DFT results

| crystal | symmetry | functional | bulk elastic modulus [GPa] |
|---|---|---|---|
| In3AsSe2S | Cm | r²SCAN+rVV10 | 31 |
| Zr5BN4 | I4/m, No. 87 | r²SCAN | 240 |